First-principles data

Task: estimate the r²SCAN result for Au2AgIn in I4/mmm.
Answer: D(EF) 0.27 per eV per atom